formula; symmetry; functional; result
Au₃P; Pmmn; r²SCAN; computed band gap 0.00 eV
Co₅TiY₄; P4/mmm; r²SCAN; magnetic moment per atom 0.25 μB/atom
CrTaF6; Fm-3m; r2SCAN+U; heat of formation -2.98 eV atom⁻¹
F₇HIRb; P1̄; r²SCAN; "elastic tensor component C24 0.4 GPa; elastic tensor component C25 1.4 GPa; elastic tensor component C26 0.2 GPa; elastic tensor component C34 0.7 GPa; elastic tensor component C35 0.9 GPa; elastic tensor component C36 -0.5 GPa"